Simulation summary

1. Bi1 Cl6 Li2 Rb1 (R$\bar{3}$, #148): SevenNet-l3i5 (machine-learned potential) frequency of the lowest Γ-point optical mode (negative values denote imaginary frequencies) 44.78 1/cm